First-principles data

Hg2SnGeP4 (I-4)
functional: vdW-DF-C09
lowest zone-centre optic mode frequency (negative when imaginary): 38.85 cm-1

Cu2HgGeTe2SSe (Cm), uniaxial strain ∥ [001]: -2.4%
functional: PET-MAD-S 1.6 (machine-learned potential)
lowest zone-centre optic mode frequency (negative when imaginary): 31.47 cm-1

MgAl2TiO6 (R-3)
functional: PBEsol
lowest zone-centre optic mode frequency (negative when imaginary): 140.7 cm-1
average high-frequency dielectric constant: 3.882
direction-averaged lattice contribution to the thermal conductivity at room temperature: 9.279 W m-1 K-1
lattice thermal conductivity κ_⊥ (normal to c) at room temperature: 11.73 W m-1 K-1
c-axis lattice thermal conductivity at room temperature: 4.373 W m-1 K-1
mean phonon thermal conductivity κ_ph at room temperature, excluding phonon-isotope scattering: 9.323 W m-1 K-1

SrNiZnGa (R3m), in the unit cell of SrAgZnGa
functional: HSE06
lowest zone-centre optic mode frequency (negative when imaginary): 55.43 cm-1